First-principles data

Compound & Space group & Functional & Result \\
\hline
orthorhombic KPbCl3 & No. 63 & r²SCAN+rVV10 shifted to the HSE06 gap & optical absorption edge at 1 μm⁻¹ (direct transitions only) 4.46 eV; theoretical offset of the absorption onset above the band gap 0.25 eV; optical absorption edge at 10 μm⁻¹ (direct transitions only) 4.83 eV; direct absorption coefficient at 589 nm 0.00 per μm; photovoltaic efficiency limit of a 0.5 μm film from direct optical transitions 0.0 % \\
BiMg2ZrO6 & R3 & r2SCAN & mean atoms-in-molecules (AIM) basin volume for Bi 15.6 Å3; mean atoms-in-molecules (AIM) basin volume for Mg 4.7 Å3; mean atoms-in-molecules (AIM) basin volume for Zr 10.5 Å3; mean atoms-in-molecules (AIM) basin volume for O 14.1 Å3 \\